First-principles data

[HSE06-D3(BJ)//r²SCAN+rVV10] a-SiO2 carrying 1.4 free OH nm⁻², ligand transfer O* + Hhfac → O-H* + hfac*, which hands hfac to a top Si atom (originally bonded to 4 O), surface area of 1.45 nm² per cell (remark: not checked against measurements; a higher saddle may lie on the way; one patch of a glass that a learned potential made; the barrier may be largely the molecule's release from another site; the site is in a strained three-membered ring; the surface is metastable, as it has a lower form): activation barrier (from the adsorbed state) = 1.02 eV, transition-state energy (relative to the separated reactants) = 0.11 eV, overall barrier (largest rise from any state to a later one) = 1.02 eV
[r²SCAN+rVV10//rev-vdW-DF2] MoO2Cl2* → MoO2Cl* + Cl* on Mo(111) (remark: this method puts whole depositions too far uphill): reaction energy (each species adsorbed separately) = -0.72 eV
[GGA-PBEsol] hcp Ru (20-21)[1-210] symmetric tilt grain boundary containing H, solute coverage of one atom per 0.72 nm² (remark: only its sign in r2SCAN was checked against measurements): Rice-Wang change in the work of separation per solute atom (negative if embrittling) (solute at its most stable site on either fracture surface) = -0.68 eV
[r²SCAN+rVV10] antiparallel PtSe2 bilayer undergoing an interlayer translation from the AbC AcB to the AbC BaC registry, under -2% biaxial strain, stacking listed bottom to top, anions in uppercase (remark: not checked against measurements): peak interlayer shear stress = 461 MPa, 2D elastic constant C11 of one layer = 85.6 N/m, 2D elastic constant C12 of one layer = 25.9 N/m
[PBEsol + harmonic transition-state theory on rescaled RPBE geometries and vibrations] Co (P6_3/mmc), interstitial nitrogen (N_{i}) diffusion, ferromagnetic, in the slowest direction, along [001] (remark: the same calculation in RPBE missed its lab check on diffusivities): log10 of the diffusivity in m²/s (100 °C) = -24.9, log10 of the diffusivity in m²/s (400 °C) = -16.8, log10 of the diffusivity in m²/s (800 °C) = -13.1, activation energy of diffusion (Arrhenius slope at 400 °C) = 1.34 eV, log10 of the diffusion prefactor D0 in m²/s (400 °C) = -6.8
[HSE06 on r²SCAN geometries] amorphous oxide with a metal composition of In:Ga:Zn = 3:1:2, O atom (bonded to 1 In, 2 Ga and 1 Zn at 1.82 to 2.26 Å), melt-quench model no. 2, without defects (remark: such values missed their lab check; a learned potential made the glass): quadrupole coupling C_Q of ¹⁷O = -3.04 MHz
[RPBE on rescaled rev-vdW-DF2 geometries] outward diffusion of C at the Rh(110) surface, 1.6 C atoms/nm², from its most stable site 2.15 to 4.3 Å deep to that up to 2.15 Å deep: overall barrier (without zero-point energy) = 1.50 eV
[PBEsol (partly with r²SCAN force constants) + T-matrix and Boltzmann transport] zinc-blende GaAs (F-43m), C on Ga's site, charge -1, no free-carrier scattering, 1e20 defects/cm³ (remark: the same calculation in r2SCAN missed its lab check on dopants that give free carriers; the defect's scattering is probably a little low; from a small supercell, whose images affect the defect strongly; the force constants are rough): lattice thermal conductivity at 300 K (free paths limited by boundaries to 20 nm) = 5.01 W/(m K), lattice thermal conductivity at 300 K (free paths limited by boundaries to 100 nm) = 9.54 W/(m K), lattice thermal conductivity at 300 K (free paths limited by boundaries to 1000 nm) = 16.1 W/(m K)